DFT results

crystal	symmetry	system	theory	volume [Å³ per atom]
Ba3CaPb2O9	P-3m1, trigonal	-	DFT (PBEsol)	16.0
Hf3ZrS5Te3	P3m1, trigonal	-	r2SCAN+rVV10	25.4
Y2Hf2Rh3	R-3m, rhombohedral	-	BEEF-vdW	21.5
NbPt	Pmma	-	OFR2	16.0
KAuS2	Cmcm	-	HSE06 hybrid DFT	32.2
Ta5Nb5Mn2	Pmm2, orthorhombic	Pmm2 configuration, 52% heteroatomic pairs	r2SCAN meta-GGA	16.8
MnCu4Hg5	P4/mmm	-2.4% biaxial strain in the (001) plane	r2SCAN meta-GGA	16.5
Cd4SnS2Se3	R-3m, rhombohedral	-	r2SCAN meta-GGA	22.7